Computed values

Compound, Symmetry, Case, Method, Remark, Surface energy [J/m²]
Ir2MgRhY3Zn2, Amm2, "(010) surface plane, slab thickness = 18.5 Å", r2SCAN+SOC, doubtful: it includes the strain energy of another functional's geometry, 1.53
MgZnIn intermetallic, P-6m2, "(11-20) surface plane, slab thickness = 13.9 Å", rVV10, doubtful: it includes the strain energy of another functional's geometry, 0.51